crystal; system; theory; remark; result
Pca2_1 ZrO₂ (100) slab in vacuum (4 cation layers); polar axis along c, 2 O per surface replaced by 2 F each, per 26 Å² cell; HSE06 on r²SCAN+rVV10 geometries; "this method missed its lab check; the k-mesh can miss a band edge"; ionisation energy I from bulk Ev (mean of top and bottom faces) 10.27 eV
slab model of the tetragonal HfO₂ (101) surface (P42/nmc, free-standing, 6 cation layers); Miller indices referred to a 3.6 × 3.6 × 5.2 Å cell, clean surfaces, 1 Mg substituting for Hf and 1 O vacancy per 45 Å² cell, dopants in the central layers; r²SCAN+rVV10; "not checked against measurements; includes the doped film's leaving its phase; the k-mesh can miss a band edge"; "ionisation energy on the higher-vacuum-level side 6.61 eV; lower of the two faces' vacuum levels minus the valence band edge energy 6.47 eV; electron affinity of the surface with the higher vacuum level 2.36 eV; electron affinity (EA) on the lower-vacuum-level side 2.22 eV; calculated electronic band gap (counting any surface states) 4.25 eV"
Pca2_1 Hf₀.₅Zr₀.₅O₂ (101) slab in vacuum (8 cation layers); P ∥ c, alt. Hf/Zr planes, O swapped for 2 F on both sides, 3× per side per 37 Å²; r²SCAN+rVV10; "the same calculation in HSE06 missed its lab check; the k-mesh can miss a band edge"; "ionisation energy from the bulk band edge (polarisation's positive face) 8.90 eV; ionization energy from the bulk VBM at the negative polar surface 9.86 eV"
unsupported 5-cation-layer slab model of the (111) surface of cubic fluorite CeO₂ (Fm-3m); F substituted for O at 2 F per O, 1 O replaced per 51 Å² on each face; r²SCAN+rVV10; "not checked against measurements; the k-mesh can miss a band edge"; "IP (average of both sides) 7.71 eV; χ (mean of both faces) 5.62 eV; calculated electronic band gap (counting any surface states) 2.08 eV"
Pca2_1 HfO₂ (001) slab in vacuum (4 cation layers); polar along c, F⁻ addition (positive face) paired with O-to-F exchange (negative face), 1 of each per cell, in-plane area 26 Å²; one-shot HSE06 on r²SCAN+rVV10 orbitals and geometries; "this method missed its lab check; the k-mesh can miss a band edge"; "ionisation energy from the bulk band edge (polarisation's positive face) 7.69 eV; ionization energy from the bulk VBM at the negative polar surface 8.77 eV"
a free-standing (0001) film of 10 cation layers cut from layered hexagonal (P63/mmc) ZnO; indexed on a 3.4 × 3.4 × 4.4 Å cell, bare; r²SCAN+rVV10; "the same calculation in HSE06 missed its lab check; the k-mesh can miss a band edge"; ionisation energy I from bulk Ev (mean of top and bottom faces) 5.70 eV
freestanding anatase (I41/amd) TiO₂ (110) slab with 13 cation layers; pristine surface; HSE06 on r²SCAN+rVV10 geometries; "not checked against measurements; the k-mesh can miss a band edge"; "IP (average of both sides) 7.99 eV; χ (mean of both faces) 4.17 eV; calculated electronic band gap (counting any surface states) 3.81 eV"
freestanding (11-20)-oriented α-Al₂O₃ (corundum structure, R-3c) film 2 cation layers thick; Miller indices referred to a 4.8 × 4.8 × 13.0 Å cell, clean surface; HSE06 on r²SCAN+rVV10 geometries; "not checked against measurements; it may have no barrier to the lower form; only metastable; the k-mesh can miss a band edge"; "IP (average of both sides) 7.75 eV; χ (mean of both faces) 3.09 eV; calculated electronic band gap (counting any surface states) 4.66 eV"
a free-standing (110) film of 8 cation layers cut from rutile (P42/mnm) SnO2; bare; one-shot HSE06 on r²SCAN+rVV10 orbitals and geometries; "this method missed its lab check; the k-mesh can miss a band edge"; ionisation energy I from bulk Ev (mean of top and bottom faces) 9.15 eV
a free-standing (001) film of 10 cation layers cut from rutile (P42/mnm) GeO2; bare; r²SCAN+rVV10; "not checked against measurements; the k-mesh can miss a band edge"; "IP (average of both sides) 7.19 eV; χ (mean of both faces) 5.81 eV; calculated electronic band gap (counting any surface states) 1.38 eV"
free-standing (100) film of 8 cation layers cut from body-centred tetragonal (P42/mnm) AlN; Miller indices referred to a 5.3 × 5.3 × 3.1 Å cell, clean surface; one-shot HSE06 on r²SCAN+rVV10 orbitals and geometries; "this method missed its lab check; the k-mesh can miss a band edge"; ionisation energy I from bulk Ev (mean of top and bottom faces) 6.78 eV
free-standing (01-11) film of 6 cation layers cut from hexagonal (P-3m1) La2O3; indexed to lattice parameters 3.9, 3.9 and 6.1 Å, clean slab with relaxed in-plane lattice vectors, areas of the bulk-truncated slab; r²SCAN+rVV10; "the same calculation in HSE06 missed its lab check; the k-mesh can miss a band edge"; ionisation energy I from bulk Ev (mean of top and bottom faces) 5.33 eV
a free-standing (10-10) film of 5 cation layers cut from wurtzite (P63mc) GaN; bare; one-shot HSE06 on r²SCAN+rVV10 orbitals and geometries; "this method missed its lab check; the k-mesh can miss a band edge"; ionisation energy I from bulk Ev (mean of top and bottom faces) 6.61 eV
(110)-cut slab of B1-MgO (Fm-3m) with 10 cationic layers and vacuum on both sides; pristine surface; r²SCAN+rVV10; "the same calculation in HSE06 missed its lab check; the k-mesh can miss a band edge"; ionisation energy I from bulk Ev (mean of top and bottom faces) 5.81 eV